Calculated properties

Cl_O in amorphous Ga-Zn oxide (Ga:Zn = 1:1), charge +1, as a chloride ion, with Cl bonded to Zn at 2.30 Å, Ga at 2.56 Å, Zn at 2.77 Å / r2SCAN (remark: a learned potential made the glass) / highest harmonic frequency from a partial Hessian of the defect atoms only: 249 cm⁻¹ / Bader effective charge of that Cl: -0.66 e
F on O's site in amorphous In-Ga-Zn oxide (In:Ga:Zn = 2:1:1), charge +1, as a fluoride ion, with F bonded to Ga at 2.05 Å, In at 2.07 Å / r2SCAN (remark: a learned potential made the glass) / highest harmonic frequency from a partial Hessian of the defect atoms only: 416 cm⁻¹ / Bader effective charge of that F: -0.77 e
O interstitial in an amorphous In-Zn mixed oxide (In:Zn = 5:1 by moles of metal), charge -2, as an oxide ion, with O bonded to In at 2.05 Å, In at 2.06 Å, In at 2.12 Å / r2SCAN (remark: a learned potential made the glass) / highest harmonic frequency from a partial Hessian of the defect atoms only: 670 cm⁻¹ / Bader effective charge of that O: -1.30 e
O interstitial in an amorphous Ga-Zn mixed oxide (Ga:Zn = 2:1 by moles of metal), charge -2, as an oxide ion, with O bonded to Ga at 1.96 Å, Zn at 1.98 Å, Ga at 2.13 Å, Zn at 2.14 Å / r2SCAN (remark: a learned potential made the glass) / highest harmonic frequency from a partial Hessian of the defect atoms only: 487 cm⁻¹ / Bader effective charge of that O: -1.32 e
F_O in amorphous In-Zn oxide (In:Zn = 2:1), +1 charge state, F as fluoride coordinated to three In atoms at 2.14, 2.31 and 2.46 Å / r2SCAN (remark: a learned potential made the glass) / highest harmonic frequency from a partial Hessian of the defect atoms only: 378 cm⁻¹ / Bader effective charge of that F: -0.81 e
interstitial oxygen in amorphous InGaZnO₄ quenched at 3 K/ps, charge -2, as an oxide ion, with O bonded to Ga at 1.87 Å, Zn at 2.00 Å, In at 2.14 Å / r2SCAN (remark: a learned potential made the glass) / highest harmonic frequency from a partial Hessian of the defect atoms only: 577 cm⁻¹ / Bader effective charge of that O: -1.31 e